Computed values

- Ag₇In₆(101̄1) slab in R3̄m, film 14.4 angstroms in thickness: HSE06 calculated band gap 0.00 eV
- NbPd₃Zn₂(110) slab in P4/mmm, film 4.0 angstroms in thickness: r2SCAN calculated band gap 0.00 eV
- Se₂Y₃(112̄0) slab in R3̄m, film 3.9 angstroms in thickness: r2SCAN calculated band gap 0.00 eV
- Nb₃PdS₆(112̄0) slab in R3̄, film 8.7 angstroms in thickness: r2SCAN calculated band gap 0.00 eV
- Fe₂MoPt₃ in P4/mmm: PBEsol+SOC calculated band gap 0.00 eV
- BeCdSe₂(100) slab in Pna2₁, film 13.5 angstroms in thickness: HISS calculated band gap 3.29 eV
- C₂Nb₂Zr, (100)-oriented slab, film thickness ~10 Å, plane indexed on the ordered lattice, Ge replacing the outermost C atoms: HSE06 calculated band gap 0.00 eV
- Y3AlN in Cmcm: LDA calculated band gap 0.00 eV
- Fe₃GaTa₂(101̄0) slab in P6₃/mmc, film 12.5 angstroms in thickness: r2SCAN calculated band gap 0.00 eV
- N₅TiZr₄(110) slab in I4/m, film 5.0 angstroms in thickness: HSE06 calculated band gap 0.00 eV
- Ga6P5As in P31m: HSE06 calculated band gap 1.99 eV
- Cu₂InSb in Pmc2₁: PBEsol calculated band gap 0.00 eV
- iron digermanide, (100)-oriented slab, approximately 9 Å thick, with Si on the outermost Ge sites: HSE06 calculated band gap 0.00 eV
- AlGaIn₂O₆ in R3̄: HSE06 calculated band gap 3.69 eV
- S₆Sn₂Te in P3̄1m, freestanding sheet, 4-layer: HSE06+D3 calculated band gap 1.58 eV
- Bi₂Hf₆Hg in P6̄2m: HSE06 calculated band gap 0.00 eV
- MnFe5Ni in I4mm: PBEsol (remark: doubtful) calculated band gap 0.00 eV
- Au₂CNRh₂Sr₄ in I4/mmm: HISS+SOC calculated band gap 0.00 eV
- Hf3NbCN2 in Imm2, (010) surface, 4.5 Å film: HSE06 calculated band gap 0.00 eV
- AlGa₂Ru₃, (010)-oriented slab, around 13 Å thick, {110} surface in the parent cubic setting: HSE06 calculated band gap 0.00 eV
- AlCo₄Mn₂Sn in C2/m: SOGGA calculated band gap 0.00 eV
- Cu₂PdTi₂(110) slab in P4/nmm, film 9.0 angstroms in thickness: HSE06 calculated band gap 0.00 eV
- CaSiSr(110) slab in F4̄3m, film 10.4 angstroms in thickness: evGW0@r²SCAN calculated band gap 1.25 eV
- BaS₃Sn in Pnma: HSE06 calculated band gap 1.77 eV
- Y3Co2 in P-3m1, (0001) surface, 11.6 Å film: HSE06 calculated band gap 0.00 eV
- Ni2Ga2Al, (11-20) film, about 8 Å thick (on the ordered crystal's own axes), with Sn for the outermost Al: MS-B86bl calculated band gap 0.00 eV
- In₃S₆Sc in P2₁/m: r2SCAN calculated band gap 1.62 eV
- Au₂PRbSe₄(100) slab in I222, film 12.8 angstroms in thickness: HSE06 calculated band gap 2.52 eV
- Cu₄PbPt₃ in P1̄: HSE06 calculated band gap 0.00 eV
- Al₄Ga₄In₄NP₁₁ in Fmm2: r2SCAN calculated band gap 1.13 eV
- Cu₄Y₃Zn₂(010) slab in C2/m, film 4.3 angstroms in thickness: PBEsol calculated band gap 0.00 eV
- BaAuGe in P-6m2, (11-20) surface, 6.7 Å film: PBEsol calculated band gap 0.00 eV